First-principles data

Li2BeH4 (space group Pna21) by PBEsol => maximum longitudinal piezoelectric constant e_33 0.77 C m⁻², maximum longitudinal piezoelectric coefficient d_33 31.6 pC/N, maximum piezoelectric voltage constant g_33 305.5 mV m/N, max. piezoelectric shear coefficient d_shear 37.1 pC/N, hydrostatic charge constant (d_h) 10.8 pC/N, max. k_t² 19.7 %
Li5Ta5W3O24 (space group R3) by r2SCAN => maximum longitudinal piezoelectric constant e_33 4.81 C m⁻², maximum longitudinal piezoelectric coefficient d_33 29.2 pC/N, maximum piezoelectric voltage constant g_33 58.9 mV m/N, max. piezoelectric shear coefficient d_shear 57.9 pC/N, hydrostatic charge constant (d_h) 7.4 pC/N, max. k_t² 26.2 %
KSbP2Se6 (space group P21) by r2SCAN+rVV10 => maximum longitudinal piezoelectric constant e_33 0.55 C m⁻², maximum longitudinal piezoelectric coefficient d_33 15.8 pC/N, maximum piezoelectric voltage constant g_33 66.5 mV m/N, max. piezoelectric shear coefficient d_shear 60.4 pC/N, hydrostatic charge constant (d_h) 9.2 pC/N, minimum principal strain per unit electric field along the polar axis -26.9 pC/N
Ba2LaVO6 (space group Cmc21) by PBEsol => maximum longitudinal piezoelectric constant e_33 0.62 C m⁻², maximum longitudinal piezoelectric coefficient d_33 4.0 pC/N, maximum piezoelectric voltage constant g_33 28.1 mV m/N, max. piezoelectric shear coefficient d_shear 2.8 pC/N, hydrostatic charge constant (d_h) 7.2 pC/N, max. k_t² 2.2 %
Cs2W3O9(TeO3) (space group P63) by r2SCAN => maximum longitudinal piezoelectric constant e_33 0.89 C m⁻², maximum longitudinal piezoelectric coefficient d_33 23.2 pC/N, maximum piezoelectric voltage constant g_33 207.4 mV m/N, max. piezoelectric shear coefficient d_shear 34.0 pC/N, hydrostatic charge constant (d_h) 15.0 pC/N, max. k_t² 15.4 %
LiCaLaN2 (space group P3m1) by PBEsol => maximum longitudinal piezoelectric constant e_33 2.89 C m⁻², maximum longitudinal piezoelectric coefficient d_33 89.5 pC/N, maximum piezoelectric voltage constant g_33 125.0 mV m/N, max. piezoelectric shear coefficient d_shear 173.0 pC/N, hydrostatic charge constant (d_h) 4.5 pC/N, max. k_t² 16.7 %
RbCl (space group F-43m) by PBEsol => maximum longitudinal piezoelectric constant e_33 0.21 C m⁻², hydrostatic charge constant (d_h) 0.0 pC/N, max. k_t² 9.2 %, maximum effective transverse piezoelectric coefficient e31,f 0.24 C m⁻², (e31,f²/ε)_max 1.7 GPa
BaGeP2Se6 (space group P21) by r2SCAN+rVV10 => maximum longitudinal piezoelectric constant e_33 0.21 C m⁻², maximum longitudinal piezoelectric coefficient d_33 6.6 pC/N, maximum piezoelectric voltage constant g_33 69.4 mV m/N, max. piezoelectric shear coefficient d_shear 12.4 pC/N, hydrostatic charge constant (d_h) 6.4 pC/N, max. k_t² 1.3 %
KSbF6 (space group P312) by PBEsol => maximum longitudinal piezoelectric constant e_33 0.03 C m⁻², hydrostatic charge constant (d_h) 0.0 pC/N, max. k_t² 0.3 %, maximum effective transverse piezoelectric coefficient e31,f 0.19 C m⁻², (e31,f²/ε)_max 1.0 GPa
Li2HgBr4 (space group I-42m) by PBEsol => maximum longitudinal piezoelectric constant e_33 0.23 C m⁻², maximum longitudinal piezoelectric coefficient d_33 16.0 pC/N, maximum piezoelectric voltage constant g_33 250.8 mV m/N, max. piezoelectric shear coefficient d_shear 43.5 pC/N, hydrostatic charge constant (d_h) 0.0 pC/N, max. k_t² 4.1 %
KV3O6(SeO3)(TeO3) (space group P63) by r2SCAN => maximum longitudinal piezoelectric constant e_33 0.20 C m⁻², maximum longitudinal piezoelectric coefficient d_33 3.7 pC/N, maximum piezoelectric voltage constant g_33 30.0 mV m/N, max. piezoelectric shear coefficient d_shear 8.1 pC/N, max. k_t² 0.6 %, k²_max (thickness-shear mode) 0.9 %
K6HgTe4 (space group P63mc) by r2SCAN+rVV10 => maximum longitudinal piezoelectric constant e_33 0.56 C m⁻², max. k_t² 27.0 %, k²_max (thickness-shear mode) 36.5 %, maximum effective transverse piezoelectric coefficient e31,f 0.85 C m⁻²
LaBiNb2O8 (space group C2) by PBEsol => maximum longitudinal piezoelectric constant e_33 1.79 C m⁻², maximum longitudinal piezoelectric coefficient d_33 20.9 pC/N, maximum piezoelectric voltage constant g_33 59.9 mV m/N, max. piezoelectric shear coefficient d_shear 37.8 pC/N, hydrostatic charge constant (d_h) 0.2 pC/N, max. k_t² 5.2 %
CsScO2 (space group I-42d) by PBEsol => maximum longitudinal piezoelectric constant e_33 0.15 C m⁻², maximum longitudinal piezoelectric coefficient d_33 5.7 pC/N, maximum piezoelectric voltage constant g_33 49.1 mV m/N, max. piezoelectric shear coefficient d_shear 38.4 pC/N, hydrostatic charge constant (d_h) 0.0 pC/N, max. k_t² 0.3 %
LuBiMoO6 (space group Pca21) by r2SCAN => maximum longitudinal piezoelectric constant e_33 2.06 C m⁻², maximum longitudinal piezoelectric coefficient d_33 15.9 pC/N, maximum piezoelectric voltage constant g_33 68.5 mV m/N, max. piezoelectric shear coefficient d_shear 30.8 pC/N, hydrostatic charge constant (d_h) 16.3 pC/N, max. k_t² 12.7 %
KHoTi2O6 (space group Pmc21) by PBEsol => maximum longitudinal piezoelectric constant e_33 4.73 C m⁻², maximum longitudinal piezoelectric coefficient d_33 31.4 pC/N, maximum piezoelectric voltage constant g_33 59.1 mV m/N, max. piezoelectric shear coefficient d_shear 65.1 pC/N, hydrostatic charge constant (d_h) 17.8 pC/N, max. k_t² 21.8 %
NaSn4(PO4)3 (space group R3c) by r2SCAN+rVV10 => maximum longitudinal piezoelectric constant e_33 0.29 C m⁻², hydrostatic charge constant (d_h) 0.0 pC/N, minimum principal strain per unit electric field along the polar axis -1.7 pC/N, maximum effective transverse piezoelectric coefficient e31,f 0.35 C m⁻²
NbOCl2 (space group C2) by r2SCAN+rVV10 => maximum longitudinal piezoelectric constant e_33 5.51 C m⁻², maximum longitudinal piezoelectric coefficient d_33 30.4 pC/N, maximum piezoelectric voltage constant g_33 88.7 mV m/N, max. piezoelectric shear coefficient d_shear 31.0 pC/N, hydrostatic charge constant (d_h) 16.7 pC/N, max. k_t² 48.3 %
Ba(OH)Cl (space group P63mc) by r2SCAN => maximum longitudinal piezoelectric constant e_33 0.19 C m⁻², hydrostatic charge constant (d_h) 0.3 pC/N, max. k_t² 1.5 %, minimum principal strain per unit electric field along the polar axis -1.9 pC/N, maximum effective transverse piezoelectric coefficient e31,f 0.30 C m⁻², (e31,f²/ε)_max 1.4 GPa
Na2BiCuCl6 (space group R3) by r2SCAN => maximum longitudinal piezoelectric constant e_33 0.25 C m⁻², maximum longitudinal piezoelectric coefficient d_33 15.4 pC/N, maximum piezoelectric voltage constant g_33 254.3 mV m/N, max. piezoelectric shear coefficient d_shear 15.5 pC/N, hydrostatic charge constant (d_h) 10.8 pC/N, max. k_t² 5.2 %
Mg5ScAl7Si5N18 (space group P1) by r2SCAN => maximum longitudinal piezoelectric constant e_33 1.97 C m⁻², maximum longitudinal piezoelectric coefficient d_33 8.7 pC/N, maximum piezoelectric voltage constant g_33 72.8 mV m/N, max. piezoelectric shear coefficient d_shear 10.2 pC/N, hydrostatic charge constant (d_h) 2.0 pC/N, max. k_t² 11.4 %
Rb2Na3Nb5O15 (space group R3c) by r2SCAN+rVV10 => maximum longitudinal piezoelectric constant e_33 7.33 C m⁻², hydrostatic charge constant (d_h) 18.6 pC/N, max. k_t² 52.0 %, minimum principal strain per unit electric field along the polar axis 2.6 pC/N, k²_max (thickness-shear mode) 85.3 %, maximum effective transverse piezoelectric coefficient e31,f 14.65 C m⁻²
K5Ti3O6F5 (space group P21) by r2SCAN+rVV10 => maximum longitudinal piezoelectric constant e_33 3.26 C m⁻², maximum longitudinal piezoelectric coefficient d_33 102.1 pC/N, maximum piezoelectric voltage constant g_33 186.8 mV m/N, max. piezoelectric shear coefficient d_shear 251.5 pC/N, hydrostatic charge constant (d_h) 14.6 pC/N, max. k_t² 39.7 %
CaTa2O6 (space group Pmc21) by PBEsol => maximum longitudinal piezoelectric constant e_33 3.17 C m⁻², maximum longitudinal piezoelectric coefficient d_33 14.1 pC/N, maximum piezoelectric voltage constant g_33 29.2 mV m/N, max. piezoelectric shear coefficient d_shear 32.7 pC/N, hydrostatic charge constant (d_h) 2.1 pC/N, max. k_t² 8.8 %